First-principles data

| Compound | Case | Functional | Remark | Isotropic ¹⁷O hyperfine coupling a [MHz] | Axial ¹⁷O hyperfine coupling b (A∥ = a + 2b) [MHz] | Quadrupole coupling eQVzz/h of ¹⁷O [MHz] | Net spin on the atom (in its Voronoi cell) [electrons] |
|---|---|---|---|---|---|---|---|
| ferroelectric orthorhombic HfO₂ | Sr_Hf-Sr_Hf pair, charge 0, spin 1, about C1 symmetry, nucleus: O with 1 O at 2.07 Å, 2 Hf at 2.10 to 2.11 Å and 1 Sr at 2.32 Å, with the most spin | DD-PBE0 on HSE06 geometries | the electron may be partly the host's own | -27.5 | -48.6 | -9.91 | 0.604 |